We ran r2SCAN meta-GGA on ZrTi2Ge (I-4) and found that its magnetic moment per atom is 0.00 Bohr magnetons per atom.